DFT results

* isolated slab with 8 metal-atom layers built from bulk P42/nmc Hf$_{0.5}$Zr$_{0.5}$O$_2$ in the (112) orientation, indexed on a 3.6 × 3.6 × 5.2 Å cell, Hf and Zr in alternate planes, at +1.5% biaxial strain, bare: r²SCAN+rVV10 (remark: not checked against measurements; it may have no barrier to the lower form; only metastable) in-plane polar displacement of cations relative to anions at the film centre (magnitude) 0.098 Å, out-of-plane polar displacement of cations relative to anions at the film centre (magnitude) 0.000 Å
* isolated slab with 3 metal-atom layers built from bulk non-polar Pbcn ZrO$_2$ in the (110) orientation, indexed on a 5.0 × 5.6 × 5.2 Å cell, bare: r²SCAN+rVV10 (remark: not checked against measurements; the Pbcn crystal isn't quite a minimum; it may have no barrier to the lower form; only metastable) in-plane polar displacement of cations relative to anions at the film centre (magnitude) 0.084 Å, out-of-plane polar displacement of cations relative to anions at the film centre (magnitude) 0.000 Å